At the DFT (r2SCAN) level, an O atom (bonded to 1 In, 1 Ga and 1 Zn; 3.04 Å from the defect) at an O vacancy (charge 0; the missing O was bonded to 2 Ga and 2 Zn; nearest metals Ga at 1.5 Å, Ga at 1.6 Å, Zn at 2.5 Å, Zn at 3.3 Å and Zn at 3.6 Å) in InGaZnO₄ in a low-density amorphous state at 5.24 g/cm³ (remark: such values missed their lab check; a learned potential made the glass) shows a ¹⁷O quadrupole coupling C_Q (eQV_zz/h) of -4.42 MHz and an electric-field-gradient (EFG) asymmetry η of 0.88.